r²SCAN run on Mg2Zn2SSe3 in R3m, on the lattice of Cd2Zn2SSe3 (remark: without LO-TO splitting) finished: highest-frequency Γ mode without LO–TO splitting = 348 cm⁻¹
r²SCAN run on ScGaAl2N4 in P3m1, at 1.5 GPa (remark: without LO-TO splitting) finished: highest-frequency Γ mode without LO–TO splitting = 794 cm⁻¹
AM05 run on Tl2Au2Se3S in Amm2, +1.2% uniaxial strain along [010] finished: electronic DOS in a window of about ±0.2 eV centered on the Fermi energy = 0.079 states/eV per atom
DFT-LDA run on trigonal RbNaTeCl₆ in P312, no. 149 finished: E_form = -1.4 eV/atom
HISS run on V5Ni in P2/m, +1.5% biaxial strain in the (001) plane finished: cell volume per atom = 13 Å^3/atom
HSE run on L12 VPd₃, +2.25% strain along the [111] axis, no transverse cell relaxation (remark: not the ground state; doubtful) finished: strain energy = 6.175 meV per atom, σ (uniaxial, tension positive) = 5.522 GPa
PBEsol+D3(BJ) run on orthorhombic AuBiOTe in Cmme, no. 67 finished: cell volume per atom = 20 Å^3/atom
WC run on tetragonal La₂AsO₂ in I4/mmm, no. 139 finished: lowest optical-branch frequency at the BZ center (negative for an imaginary mode) = 80.33 cm⁻¹